Calculated properties

Q: What does PBEsol ΔSCF on r²SCAN+rVV10 geometries give for a surface Mo atom (bonded to H, O and 10 Mo, and to C of the adsorbate; 1.2 Å below the adsorbate-free surface's top heavy atom) beside reacted InMe3 (split into CH3In (on Mo) and 2 × CH3 (on Mo)) on Mo(110) with one threefold-site O atom per two top-layer Mo atoms (2×1 periodicity) (at a coverage of 0.89/nm²) (remark: its lab check passed, but had no case like this; other products may be lower)?
A: The BE(Mo 3d5/2) relative to the Fermi edge with single-line experimental calibration is 228.01 eV and the Mo 3d5/2 relative binding energy (substrate line set to zero) is 0.12 eV.